Computed values

Compound; Symmetry; Functional; Result
tetragonal Zr2CO; P4/mmm, no. 123; MACE-MPA-0 (machine-learned potential); volume per atom 12.6 A^3/atom
kalsilite (AlKSiO4); P6_3, no. 173; HSE06@PBE; calculated Eg 6.19 eV